DFT results

clean (100) surface of silicon with p(2×2) ordering of buckled dimers, surface Si atom (bonded to 3 Si, and to C of the adsorbate; 0.4 Å below the adsorbate-free surface's top heavy atom) beside intact adsorbed HCHO, coverage 0.85 per nm² by r2SCAN on r2SCAN+rVV10 geometries -> Q_Bader of Si (ground state) 0.56 e, Bader charge on Si in the core-hole state, including the charge of the hole -0.84 e
SiBr_ads → Br_ads + Si_ads on tetragonal-phase WSi2(112), Si-terminated by harmonic transition-state theory on RPBE//rev-vdW-DF2 -> log₁₀ of the forward rate constant k_f (s⁻¹) at 200 °C 9.9, log₁₀ of the forward rate constant k_f (s⁻¹) at 300 °C 10.4, log₁₀ of the forward rate constant k_f (s⁻¹) at 400 °C 10.7, base-10 logarithm of the per-site reverse rate constant in s⁻¹ at 300 °C and unit coverages 4.7
AlP (aluminum phosphide) (#216), CTB on (111), a rotation twin, repeated every 35 Å by HSE06 on r2SCAN geometries (remark: not checked against measurements) -> calculated energy gap E_g of the pristine crystal (no fault) 2.281 eV
amorphous Al2O3 with a surface fluorine density of 7.2 nm⁻², Cl atom (bonded to Al, and to Al of the surface) of intact adsorbed AlMe2Cl, coverage 0.90 per nm² by r2SCAN ΔSCF on r2SCAN+rVV10 geometries (remark: its lab check passed, but had no case like this; one small patch, and a learned potential made the glass; the surface is metastable, as it has a lower form; a bond of the surface opens) -> Cl 2p3/2 BE (vs. E_vac of the adsorbate-free surface, one-point calibration to experiment) 205.85 eV